First-principles data

formula & space group & system & method & remark & result & expt. \\
\hline
In$_2$B$_2$PSb$_3$ & #160 & - & DFT (LDA) & - & average volume per atom 23 Å³ per atom & - \\
AgTaCl$_6$ & #148 & 1 GPa & DFT-HSE06 & without LO-TO splitting & top zone-centre optical mode 386 cm^-1 & - \\
NaCl-type MgSe & - & +1.8% shear, axes [110] and [001] & GW (G0W0@PBE) & - & calculated minimum direct energy gap 3.764 eV & unstrained MgSe (zincblende, F-43m): band gap 4.0 eV \\
SnPbSeTe & #186 & using the SnCdSeTe cell parameters & DFT-HSE06 & - & calculated E$_{gap}$ 0.0 eV & - \\
TiSn$_2$Se$_6$ & #162 & - & HSE06+D3(BJ) & - & VRH shear modulus G 23.82 GPa; modulus of elasticity (Hill average) 59.77 GPa; stiffness matrix element C11 114.7 GPa; stiffness matrix element C12 36.49 GPa; stiffness matrix element C13 17.95 GPa; stiffness matrix element C33 42.10 GPa & - \\
In3Ga3P5As & P3m1 & - & DFT-r2SCAN & - & hole conductivity effective mass (directional harmonic mean) 0.223 mₑ & - \\
ordered PtAl$_{0.75}$Ga$_{0.25}$ & #229 & - & DFT (LDA) & doubtful: it includes the strain energy of another functional's geometry & formation energy from the elements -0.8 eV/atom & - \\
Sc$_2$Cu$_3$Zn & #164 & - & DFT-HSE06 & - & D(E) averaged from about 0.2 eV below to about 0.2 eV above E$_F$ 0.519 states/eV per atom & - \\